DFT results

compound  symmetry  theory  magnetization M [μB per atom]
MnIn2I4  P21/m  r2SCAN+U+rVV10  0.00
rhombohedral Ca₅Mn₈O₁₃  R3m, #160  r2SCAN+U  0.00
monoclinic Li₃Cr₂NpS₆  C2/m, #12  DFT (r2SCAN)  0.00
monoclinic NaAgCuF₅  C2/c, #15  DFT (r2SCAN)  0.00